Formula  Space group  Case  Functional  Result
hexagonal boron nitride (BN)  #187  -  vdW-DF-cx  minimum optical phonon frequency ω_min at the Γ point (imaginary modes negative) 65.95 1/cm
tetragonal ZnPb4S5  #79  -  MACE-MPA-0 (machine-learned potential)  minimum optical phonon frequency ω_min at the Γ point (imaginary modes negative) -66.60 1/cm
orthorhombic La2MgSr  #25  -  PET-OMat-S (machine-learned potential)  minimum optical phonon frequency ω_min at the Γ point (imaginary modes negative) 37.67 1/cm
orthorhombic hafnium germanate (HfGeO4)  #65  -  DFT (LDA)  minimum optical phonon frequency ω_min at the Γ point (imaginary modes negative) 124.7 1/cm; mean electronic dielectric constant ε_∞ 4.608; long-wavelength index of refraction (isotropic average) 2.147
monoclinic SrBa3Ge2Te8  #6  -  PET-OMat-S (machine-learned potential)  minimum optical phonon frequency ω_min at the Γ point (imaginary modes negative) -32.70 1/cm
tetragonal GaK4I5  #79  -  MACE-MPA-0 (machine-learned potential)  minimum optical phonon frequency ω_min at the Γ point (imaginary modes negative) 29.84 1/cm
monoclinic scandium oxysulfide (Sc2O2S)  #15  -  DFT-PBEsol  minimum optical phonon frequency ω_min at the Γ point (imaginary modes negative) 93.86 1/cm; mean electronic dielectric constant ε_∞ 6.649; long-wavelength index of refraction (isotropic average) 2.579
monoclinic Au2K3CsP2  #6  -  DFT-r2SCAN  minimum optical phonon frequency ω_min at the Γ point (imaginary modes negative) 38.14 1/cm
rhombohedral Cd3MgS2Se2  #166  -  DFT-r2SCAN  minimum optical phonon frequency ω_min at the Γ point (imaginary modes negative) 47.90 1/cm
In2Al2PAs3  P-4m2  -1% biaxial strain in the (110) plane  DFT-r2SCAN  minimum optical phonon frequency ω_min at the Γ point (imaginary modes negative) 58.70 1/cm
alpha-oxygen  -  under 4.5 GPa pressure  BLYP+D3  minimum optical phonon frequency ω_min at the Γ point (imaginary modes negative) 50.93 1/cm
K2NiF4-type rubidium tetrafluorozincate  -  -  DFT-HSE06  minimum optical phonon frequency ω_min at the Γ point (imaginary modes negative) 75.00 1/cm